Sc5SeS4 (Immm) was studied in DFT (LDA), where its density of states within about 0.2 eV of the Fermi level equals 0.505 states/eV per atom.
Ba2Ni2Al (Immm) (on the lattice of Ca2Ni2Al) was studied in DFT (LDA), where its density of states within about 0.2 eV of the Fermi level equals 0.687 states/eV per atom.
Within BLYP, HfFeMg₄ (F4̄3m) (remark: not the ground state) is found to have a density of states within about 0.2 eV of the Fermi level of 0.717 states/eV per atom, a spin polarisation near the Fermi level of 2.89 % and a largest spin moment on one atom of 2.451 μB.
Within SCAN, Li₃ReH₆ (Fm3̄m) is found to have a density of states within about 0.2 eV of the Fermi level of 0.313 states/eV per atom, a spin polarisation near the Fermi level of -100 % and a largest spin moment on one atom of 1.865 μB.
Au₂Cu (Cmcm) (+2% equibiaxial strain in (001)) was studied in WC, where its density of states within about 0.2 eV of the Fermi level equals 0.296 states/eV per atom.
Within DFT-r2SCAN, ZrAgSn (I4/mmm) (in the ZrAgGe lattice) is found to have a density of states within about 0.2 eV of the Fermi level of 0.265 states/eV per atom.
Within DFT-r2SCAN, PbCd₄S₃Te₂ (I4/mmm) is found to have a density of states within about 0.2 eV of the Fermi level of 0.124 states/eV per atom.
Ti₄RuPd (P4/mmm) was studied in AM05, where its density of states within about 0.2 eV of the Fermi level equals 0.709 states/eV per atom.
AlAgF₆ (R3̄) (in the RhAgF₆ lattice) was studied in TM (remark: doubtful: a missing or small moment may come from starting with too little spin, or none), where its density of states within about 0.2 eV of the Fermi level equals 1.241 states/eV per atom.
Within DFT-PBEsol, a sheet of NbSnSe₄ is found to have a density of states within about 0.2 eV of the Fermi level of 0.418 states/eV per atom.
Within PBEsol+U+SOC, CeLu₂In₃ (P4/mmm) is found to have a density of states within about 0.2 eV of the Fermi level of 1.567 states/eV per atom, a largest spin moment on one atom of 0.634 μB and a largest orbital moment on one atom, in size of 0.385 μB.
Within MS1, ordered Ta₀.₅Nb₀.₅W₀.₅Mo₀.₅ (F4̄3m) (uniaxial strain ∥ [001]: +2.25%, transverse dimensions constant) is found to have a density of states within about 0.2 eV of the Fermi level of 0.628 states/eV per atom, a mean Fermi velocity of 7.544 10⁵ m/s, an energy relative to the unstrained cell of 8.809 meV/atom and a uniaxial stress, positive in tension of 7.983 GPa.
Re₃FePdNi₃ (P4mm) was studied in DFT-PBEsol, where its density of states within about 0.2 eV of the Fermi level equals 1.015 states/eV per atom, its spin polarisation near the Fermi level equals -7.88 % and its largest spin moment on one atom equals 2.754 μB.
TaNb4 (C2/m) was studied in DFT-PBEsol, where its density of states within about 0.2 eV of the Fermi level equals 1.443 states/eV per atom.
CdPt2Al (P4/mmm) (on the lattice of MgPt2Al) was studied in DFT-HSE06, where its density of states within about 0.2 eV of the Fermi level equals 0.254 states/eV per atom and its mean Fermi velocity equals 8.914 10⁵ m/s.
Within WC, AgCuAu₂Sn₂ (Immm) is found to have a density of states within about 0.2 eV of the Fermi level of 0.337 states/eV per atom.
BiP (C2/m) (at 0.5 GPa) was studied in DFT-r2SCAN, where its density of states within about 0.2 eV of the Fermi level equals 0.227 states/eV per atom and its mean Fermi velocity equals 10.06 10⁵ m/s.
Within DFT (LDA), WHfSi3C5 (P3m1) is found to have a density of states within about 0.2 eV of the Fermi level of 0.339 states/eV per atom.
B2 TiRu (Pm3̄m) (ε_[111] = +0.75%, uniaxial) was studied in DFT-r2SCAN, where its density of states within about 0.2 eV of the Fermi level equals 0.222 states/eV per atom, its mean Fermi velocity equals 7.426 10⁵ m/s, its energy relative to the unstrained cell equals 0.528 meV/atom and its uniaxial stress, positive in tension equals 1.793 GPa.
VPbO₂ (R3̄m) was studied in HISS, where its density of states within about 0.2 eV of the Fermi level equals 0.080 states/eV per atom, its spin polarisation near the Fermi level equals 3.13 % and its largest spin moment on one atom equals 1.714 μB.
TiTaRh₅Pt (Pmm2) was studied in BLYP, where its density of states within about 0.2 eV of the Fermi level equals 0.682 states/eV per atom.
Co₂CuIn₂ (I4/mmm) (ε_[100] = +2.4%, uniaxial) was studied in vdW-DF2, where its density of states within about 0.2 eV of the Fermi level equals 0.912 states/eV per atom, its spin polarisation near the Fermi level equals -60.74 % and its largest spin moment on one atom equals 1.381 μB.
RbTiBr₃ (P6₃/mmc) (-1.6% equibiaxial strain in (112̄0)) was studied in DFT-PBEsol, where its density of states within about 0.2 eV of the Fermi level equals 0.472 states/eV per atom, its largest spin moment on one atom equals 1.014 μB, its energy relative to the unstrained cell equals 2.149 meV/atom and its mean in-plane stress, positive in tension equals -0.716 GPa.
Within DFT-HSE06, L21 Ni₂CuSn (ε_[110] = +1%, uniaxial) is found to have a density of states within about 0.2 eV of the Fermi level of 0.371 states/eV per atom, a mean Fermi velocity of 9.065 10⁵ m/s, an energy relative to the unstrained cell of 0.435 meV/atom and a uniaxial stress, positive in tension of 0.620 GPa.
ordered CrTeCl₀.₅I₀.₅ (Pmm2) (in the Cr₂Se₂ClI lattice) was studied in rev-vdW-DF2, where its density of states within about 0.2 eV of the Fermi level equals 0.198 states/eV per atom, its spin polarisation near the Fermi level equals 77.23 % and its largest spin moment on one atom equals 3.006 μB.
MoRu₂Co (Pmm2) was studied in optB88-vdW, where its density of states within about 0.2 eV of the Fermi level equals 0.884 states/eV per atom.
Within DFT-PBEsol, YTaGe (I4/mmm) is found to have a density of states within about 0.2 eV of the Fermi level of 1.027 states/eV per atom.
Within DFT-PBEsol, MgMnNi₂N (P4/mmm) is found to have a density of states within about 0.2 eV of the Fermi level of 0.661 states/eV per atom, a spin polarisation near the Fermi level of -2.07 %, a largest spin moment on one atom of 1.846 μB, a magnetocrystalline anisotropy (positive for an easy axis) of -0.023 meV/atom, a magnetocrystalline anisotropy per volume (positive for an easy axis) of -0.334 MJ/m³ and an orbital moment of the most magnetic element of 0.051 μB.
Within DFT-PBEsol, NbRuCo₄ (F4̄3m) (+1.5% biaxial (111) strain at constant perpendicular cell length) is found to have a density of states within about 0.2 eV of the Fermi level of 1.313 states/eV per atom, a spin polarisation near the Fermi level of -45.21 %, a largest spin moment on one atom of 1.438 μB, a magnetocrystalline anisotropy (positive for an easy axis) of -0.014 meV/atom, a magnetocrystalline anisotropy per volume (positive for an easy axis) of -0.184 MJ/m³ and an orbital moment of the most magnetic element of 0.069 μB.
Within r2SCAN+SOC, Hf2V3Rh (R-3m) is found to have a density of states within about 0.2 eV of the Fermi level of 0.576 states/eV per atom.
Within DFT-HSE06, IrCu₄Ag₄ (I4/mmm) is found to have a density of states within about 0.2 eV of the Fermi level of 0.263 states/eV per atom.
Within LAK, PtTi₇ (Fm3̄m) (remark: doubtful: the average over energy may be far from the value at the Fermi level itself, and can even change the other way) is found to have a density of states within about 0.2 eV of the Fermi level of 1.506 states/eV per atom.